{"formula": "bare NiSi(010), in the setting Pnma, whose b is the shortest axis", "case": "surface Si atom (bonded to H, 4 Ni and Si; 0.1 Å above the adsorbate-free surface's top heavy atom; one of 2 alike) beside reacted AsH3 (split into AsH (on Ni and Si) and 2 × H (on Si)), coverage 0.89 per nm²", "xc": "r2SCAN+rVV10", "remark": "the thin slab distorts; the surface is metastable, as it has a lower form; other products may be lower", "internuclear distance of the silicon-hydrogen bond [Å]": 1.50, "length of the shortest silicon–nickel bond [Å]": 2.27, "longest Si-Ni bond distance [Å]": 2.44, "Si–Si bond length [Å]": 2.47}
{"formula": "HBr/Si(111):Cl, with each top-layer Si bonded to a single Cl", "case": "intact molecule, surface coverage 0.87 nm^-2", "xc": "r2SCAN+rVV10", "Bader charge on the adsorbate (net, positive for electron loss) [e]": 0.00, "E_vac(after adsorption) − E_vac(before adsorption) [eV]": 0.28}
{"formula": "SiMeCl3 adsorbed on Ru(0001), with a full layer of H in fcc hollows", "case": "intact molecule, surface coverage 0.99 nm^-2", "xc": "r2SCAN+rVV10", "remark": "not checked against measurements", "adsorption energy (negative if bound) [eV]": -0.44}
{"formula": "Br/TiN(100) with 16.8 Br atoms nm⁻² adsorbed on the originally clean surface", "case": "removal of one surface atom as Ti(g), surface unit cell of 0.71 nm²", "xc": "RPBE//r2SCAN+rVV10", "remark": "not checked against measurements; a rebuilt layer, which a real surface needn't reach; an upper bound; the slab may be too thin", "energy of removal at the most favourable site found, using surface ligands where any are needed [eV]": 10.02}
{"formula": "amorphous SiO₂ surface bearing 4.1 OH groups per nm²", "case": "reaction O-H* + MoCl5 → O-MoCl4* + HCl at a full inhibitor layer of 1,2,4-triazole (bound by triazole + OH* → C2H2N3* + H2O; 3.4 per nm²), 1.45 nm² periodic slab, gas held at 10 Pa", "xc": "transition-state theory on r2SCAN+rVV10", "remark": "not checked against measurements; one patch of a glass that a learned potential made; the slab has a lower form; with estimated vibrations", "log10 of the first-order pre-exponential factor for reaction of the adsorbed species in s⁻¹ at 400 °C": 14.2, "log10 of the forward rate constant from the adsorbed state (s⁻¹) at 400 °C": -12.7}
{"formula": "Al at the Σ27 (115) symmetric tilt grain boundary (tilt axis [1-10]) in fcc Cu", "case": "area per solute atom of 1.00 nm²", "xc": "RPBE", "remark": "only its sign in r2SCAN was checked against measurements", "Rice-Wang change in work of separation per solute atom, solute at its most stable site on either fracture surface (negative if embrittling) [eV]": -0.02}
{"formula": "4H-SiC", "case": "Si self-interstitial (Siᵢ), net magnetization 1 μB (q = -1), 0 μB (q = -2)", "xc": "DD-r2SCAN", "remark": "one charge is never the lowest (negative U); the carrier changes its orbital on the way; such barriers missed their lab check, and real ones can be far lower", "classical barrier for electron capture at charge state -1 (configuration-coordinate diagram) [eV]": 0.00, "Marcus barrier for electron capture in charge state -1 [eV]": 0.00}
{"formula": "dissociation of adsorbed IrF into adsorbed Ir and F on Ir(211) with 11.0 preadsorbed O atoms per nm²", "case": "1.09 nm² surface supercell", "xc": "RPBE//rev-vdW-DF2", "remark": "the barrier may be too high, as the path starts above the reactants' lowest state; the layer rearranges into a higher form than its reference, and a lower one may exist; the search may have missed a lower arrangement of the layer", "ETS(covered) − ETS(clean), both relative to the gas phase [eV]": 1.59}
{"formula": "a-In-Zn-O (cation ratio In:Zn = 1:3)", "case": "In atom (with a share of the trapped electrons; neighbours O at 2.18, 2.21, 2.24 and 2.30 Å; nearest metal Zn at 2.70 Å; 3.6 Å from the defect) at interstitial H (charge -1; as a hydroxyl; nearest metals Zn at 2.3 Å, Zn at 2.4 Å, Zn at 2.5 Å, Zn at 2.7 Å and Zn at 2.9 Å)", "xc": "r2SCAN", "remark": "a learned potential made the glass; it may ionize in a larger cell; metals trap two of the electrons, and in HSE06 such forms are almost never as stable as charge +1; includes a lasting rearrangement of the glass", "increase in s-electron count within the atomic sphere relative to the same atom without the defect": 0.14}
{"formula": "an isolated pair of neutral Pb and Bi atoms", "case": "lowest electronic state found, positive if the Bi end is positive", "xc": "scalar-relativistic r2SCAN", "dipole moment at a separation of 0.45 Å [D]": 0.31, "dipole moment at a separation of 0.5 Å [D]": 0.49, "dipole moment at a separation of 0.6 Å [D]": 0.47, "dipole moment at a separation of 0.7 Å [D]": 0.41, "dipole moment at a separation of 0.8 Å [D]": 0.32, "dipole moment at a separation of 0.9 Å [D]": -0.37}
{"formula": "Au", "sg": "Fm-3m, No. 225", "case": "freestanding 0.44-nm-thick (110)-oriented thin film, 3-atomic-layer film with current flowing along [1-10] at 300 K", "xc": "PBEsol + non-self-consistent spin-orbit coupling on rescaled r2SCAN geometries", "remark": "not checked against measurements", "ballistic-limit G/W [G₀/nm]": 5.77, "ballistic conductance per unit area [×10¹⁵ S/m²]": 1.03, "per-area ballistic conductance ratio (G/A)/(G/A)_bulk": 1.13, "electrical conductivity normalized to the bulk value for the same constant relaxation time": 1.06}
{"formula": "acetylacetone (enol) adsorbed on Mo(110), with half a layer of O in threefold hollows (2×1)", "case": "intact molecule, surface coverage 0.89 nm^-2", "xc": "vdW-DF2", "remark": "not checked against measurements; at best metastable, as a reacted form is lower in r2SCAN+rVV10", "adsorption energy (negative if bound) [eV]": -0.90}
{"formula": "H₃PO₄ pathway for Si–O cleavage of the SiO_xN_y model cluster Si(NH₂)(OH)₂-OSiH₃ in water", "case": "explicit solvation by 3 further H2O, 1 mol dm⁻³ etchant, by an associative mechanism", "xc": "LC-ωPBE-D3(BJ)/SMD//B3LYP-D4", "remark": "this method missed its lab check; in ωB97M-V/SMD it lies below a neighboring minimum, so is no barrier from that side", "relative Gibbs energy of TS2 (hydrogen transfer, 25 °C, separated reactants as zero) [kJ/mol]": 15.2}
{"formula": "amorphous InGaZnO4 of low density (4.75 g/cm³)", "case": "In atom (neighbours O at 2.08, 2.09, 2.12 and 2.50 Å; H at 1.92 Å; nearest metal Ga at 3.21 Å; 1.92 Å from the defect) at an O vacancy holding one H (charge +1; as H on metal; the missing O was bonded to 3 In; nearest metals In at 2.2 Å, In at 2.2 Å, In at 3.0 Å, Zn at 3.2 Å and In at 3.7 Å)", "xc": "r2SCAN ΔSCF", "remark": "not checked against measurements; a learned potential made the glass; without the cell's charged background, about 0.2 eV higher per unit of positive charge", "XPS chemical shift ΔEb of the In 3d level relative to its mean in the defect-free film [eV]": 0.34}
{"formula": "the reaction CHCHCCH* → CHCHC* + CH* on Rh(111)", "xc": "harmonic transition-state theory on optB88-vdW//rev-vdW-DF2", "remark": "the same calculation in rev-vdW-DF2 missed its lab check on barriers", "decadic logarithm of the forward rate coefficient in s⁻¹ at 200 °C": 0.1, "decadic logarithm of the forward rate coefficient in s⁻¹ at 300 °C": 2.4, "decadic logarithm of the forward rate coefficient in s⁻¹ at 400 °C": 4.0, "log₁₀(k_−1/s⁻¹), reverse step, per site with θ = 1 for each reacting adsorbate, T = 300 °C": 1.4}
{"formula": "clean W(110)", "case": "one impact of a neutral 5 eV H atom, snapshot at peak force on a projectile launched straight down at a 0 K slab, toward a spot 0.1 Å from the highest W atom, on a line 0.10 Å from a top W and 1.48 Å from another W 2.1 Å below the top", "xc": "PBEsol on r2SCAN geometries", "remark": "not checked against measurements; one trajectory, not a mean; leaves out the loss to the electrons, which may be larger", "system potential energy measured from that of the unperturbed target and the free projectile [eV]": 4.95}
{"formula": "SnCl4 adsorbed on bare NiAl(110)", "case": "coverage 1.08 per nm², intact", "xc": "rev-vdW-DF2", "remark": "partly dissociated, with a bond stretched by over 18%; at best metastable, as a reacted form is lower in r2SCAN+rVV10", "length of the shortest adsorbate-to-surface Sn-Ni bond [Å]": 2.64}
{"formula": "a free-standing (101) film of 6 cation layers cut from tetragonal (P42/nmc) Hf0.5Zr0.5O2", "case": "indexed on a 3.6 × 3.6 × 5.2 Å cell, Hf and Zr in alternate planes, bare, doped with 1 La for Hf and 1 interstitial H per 45 Å² cell, dopants in the second cation layer", "xc": "r2SCAN+rVV10", "remark": "not checked against measurements; the doped film is only metastable; the k-mesh can miss a band edge", "ionisation energy at the face closer to the dopants [eV]": 7.09, "ionisation energy of the far face [eV]": 7.08, "depth of the conduction band minimum below the vacuum level of the face near the dopants [eV]": 3.01, "EA (far face) [eV]": 3.01, "calculated energy gap (counting any surface states) [eV]": 4.08}
{"formula": "EI fragmentation pathway AuCl + e⁻ → Au⁺ + Cl + 2e⁻ (gas phase)", "xc": "ωB97M-V//ωB97X-D3(BJ)", "remark": "not checked against measurements", "thermodynamic threshold (T = 0 K) [eV]": 11.87}
{"formula": "CH₃CH₂CH₃ on Co(0001)", "xc": "rev-vdW-DF2", "ΔZPE of adsorption [eV]": -0.01, "Bader charge on the adsorbate (net) [e]": -0.03, "ΔΦ upon adsorption (1 adsorbate per 0.85 nm²) [eV]": -0.40, "harmonic ν_max of the adsorbate [cm^-1]": 2996}
{"formula": "Sc-terminated ScSi(010) with one Si atom 5.4 Å below the surface replaced by C", "case": "axes c < a < b", "xc": "rev-vdW-DF2", "remark": "this method missed its lab check on pure metals; run without spin, though it may be magnetic", "substitution energy of C for Si (C referenced to gas-phase CH₄ minus 2 H₂, Si to solid Si) [eV]": 3.19}
{"formula": "zinc-blende AlAs", "sg": "F-43m, No. 216", "case": "As-site Cl (ClAs)", "xc": "DD-RSH-CAM", "transition level (2+/0) above Ev [eV]": 1.52, "transition level (2+/0) below Ec [eV]": 0.71}
{"formula": "(Y,Ge):Hf₀.₅Zr₀.₅O₂, tetragonal P42/nmc, 12.5% Y plus 6.25% Ge cation-site substitution with compensating vacancies on 3.12% of O sites", "case": "zero stress, one Hf₁₃Zr₁₃Y₄Ge₂O₆₂ special quasirandom structure (SQS)", "xc": "r2SCAN+rVV10", "remark": "this method missed its lab check", "energy difference from the polar Pca2_1 phase, E − E(Pca2_1) [meV per formula unit]": -40.1}
{"formula": "non-crystalline In–Ga–Zn oxide with [In]:[Ga]:[Zn] = 5:1:6", "case": "O atom (bonded to 2 In and 2 Zn; 3.75 Å from the defect) at an O vacancy (charge 0; the missing O was bonded to 1 In and 3 Zn; nearest metals In at 1.5 Å, Zn at 1.8 Å, Zn at 1.9 Å, Zn at 2.6 Å and Zn at 3.0 Å)", "xc": "HSE06 on r2SCAN geometries", "remark": "such values missed their lab check; a learned potential made the glass", "¹⁷O quadrupole coupling constant (C_Q) [MHz]": -2.24}